Computed values

| compound | symmetry | case | method | remark | result |
|---|---|---|---|---|---|
| Mg2ScTa | Pmm2 | under biaxial strain of +1.6% in the (001) plane | PET-OMat-S (machine-learned potential) | - | average volume per atom 21 A^3/atom |
| BaPO3 | P21/c | +3% uniaxial strain along [100], other dimensions held | PET-OMAD-S (machine-learned potential) | - | E_strained − E_unstrained 2.965 meV/atom; applied uniaxial stress (σ > 0 for tension) 1.756 GPa |
| InB7N8 | Imm2 | - | vdW-DF2 | doubtful: it includes the strain energy of another functional's geometry | formation energy -0.7 eV/atom |
| Ag3Al4La2Pd3 | Amm2 | under biaxial strain of -2.4% in the (100) plane | PBE | - | a-axis length 9.100 Å; unit cell dimension b 5.294 Å; unit-cell parameter c 9.492 Å; density 7.469 g/cm^3; average nearest-neighbour interatomic distance 2.728 Å; minimum distance from La to its nearest neighbors 3.000 Å |
| CdSSe4Zn4 | Imm2 | shear strain of +2.4% between the [001] and [100] directions | r²SCAN | - | harmonic mean of the directional hole effective masses 0.309 mₑ; E_strained − E_unstrained 1.520 meV/atom; shearing stress (τ) 0.881 GPa |
| KTlAl2H8 | Cmmm | - | HSE06 | - | calculated lowest direct bandgap 3.227 eV |
| B6NP5 | Cm | shear strain of +1.5% between the [100] and [010] directions | HSE06@PBE | - | calculated band gap 2.0 eV |
| Al2O6ScY | P-3m1 | - | SevenNet-l3i5 (machine-learned potential) | - | formation energy -3.2 eV/atom |
| HfLa2Sc | Pmm2 | - | PBE+rVV10L | doubtful: it includes the strain energy of another functional's geometry | formation energy 0.3 eV/atom |
| C4Si3Sn | P-43m | ε_[111] = -1.2%, uniaxial | LDA | - | E_strained − E_unstrained 2.295 meV/atom; applied uniaxial stress (σ > 0 for tension) -5.457 GPa |
| CdHg3Se4 | P-43m | -1.5% (001) biaxial strain, out-of-plane dimension fixed | mBJ | - | calculated band gap 0.5 eV |
| AlGaN2 | R3m | at 0.5 gigapascals | HSE06@PBE | - | calculated lowest direct bandgap 3.831 eV |